Computed values

Within mBEEF, Si₆GeC₅ (space group P31m) is found to have an average volume per atom of 12 Å3/atom.
Within DFT (LDA), Cd₃SnSe₄ (space group I-42m) is found to have an average volume per atom of 29 Å3/atom.